YbAuSn in Imm2 | r²SCAN | intraband plasma frequency 2.01 eV | rms electron group velocity at E$_{F}$ 2.52 ×10⁵ m/s | ρλ 35.0 ×10⁻¹⁶ Ω m² | lowest plasma frequency ω$_{p}$ 1.53 eV | ω$_{p}$,max 2.35 eV | product of bulk resistivity and mean free path (ρ$_{0λ}$) along the optimal axis 27.0 ×10⁻¹⁶ Ω m²
HfCrSb$_{4}$ in #8 | r²SCAN | intraband plasma frequency 2.48 eV | rms electron group velocity at E$_{F}$ 3.47 ×10⁵ m/s | ρλ 30.4 ×10⁻¹⁶ Ω m² | lowest plasma frequency ω$_{p}$ 1.76 eV | ω$_{p}$,max 2.85 eV | product of bulk resistivity and mean free path (ρ$_{0λ}$) along the optimal axis 23.7 ×10⁻¹⁶ Ω m²
MnIr$_{5}$ in #8 | r²SCAN | intraband plasma frequency 3.55 eV | rms electron group velocity at E$_{F}$ 2.67 ×10⁵ m/s | ρλ 11.7 ×10⁻¹⁶ Ω m² | lowest plasma frequency ω$_{p}$ 2.62 eV | ω$_{p}$,max 4.61 eV | product of bulk resistivity and mean free path (ρ$_{0λ}$) along the optimal axis 7.88 ×10⁻¹⁶ Ω m²
La$_{3}$Ni$_{4}$Sn$_{2}$ in #12 | r²SCAN | intraband plasma frequency 2.48 eV | rms electron group velocity at E$_{F}$ 3.05 ×10⁵ m/s | ρλ 26.8 ×10⁻¹⁶ Ω m² | lowest plasma frequency ω$_{p}$ 1.85 eV | ω$_{p}$,max 3.21 eV | product of bulk resistivity and mean free path (ρ$_{0λ}$) along the optimal axis 17.3 ×10⁻¹⁶ Ω m²
Ca$_{3}$La$_{2}$Pt$_{4}$ in #14 | r²SCAN | intraband plasma frequency 2.01 eV | rms electron group velocity at E$_{F}$ 3.36 ×10⁵ m/s | ρλ 43.9 ×10⁻¹⁶ Ω m² | lowest plasma frequency ω$_{p}$ 1.82 eV | ω$_{p}$,max 2.25 eV | product of bulk resistivity and mean free path (ρ$_{0λ}$) along the optimal axis 35.6 ×10⁻¹⁶ Ω m²
Mg3In4Bi5 in C2/m | r2SCAN+rVV10 | intraband plasma frequency 3.59 eV | rms electron group velocity at E$_{F}$ 6.26 ×10⁵ m/s | ρλ 26.0 ×10⁻¹⁶ Ω m² | lowest plasma frequency ω$_{p}$ 3.02 eV | ω$_{p}$,max 4.24 eV | product of bulk resistivity and mean free path (ρ$_{0λ}$) along the optimal axis 19.8 ×10⁻¹⁶ Ω m²
Y$_{3}$Pd$_{7}$ in #12 | r²SCAN | intraband plasma frequency 3.75 eV | rms electron group velocity at E$_{F}$ 5.55 ×10⁵ m/s | ρλ 20.6 ×10⁻¹⁶ Ω m² | lowest plasma frequency ω$_{p}$ 3.70 eV | ω$_{p}$,max 3.83 eV | product of bulk resistivity and mean free path (ρ$_{0λ}$) along the optimal axis 19.4 ×10⁻¹⁶ Ω m²
Ca$_{4}$Ni$_{3}$C$_{4}$N in #12 | r²SCAN | intraband plasma frequency 1.56 eV | rms electron group velocity at E$_{F}$ 2.27 ×10⁵ m/s | ρλ 51.6 ×10⁻¹⁶ Ω m² | lowest plasma frequency ω$_{p}$ 1.09 eV | ω$_{p}$,max 2.06 eV | product of bulk resistivity and mean free path (ρ$_{0λ}$) along the optimal axis 31.6 ×10⁻¹⁶ Ω m²